Crystal & Symmetry & Theory & Result \\
\hline
Sn6SiO8 & F-43m & r²SCAN+rVV10 & ΔHf -1.72 eV per atom \\
SrAuBi & Cmc21 & PBEsol & calculated E_gap 0.00 eV \\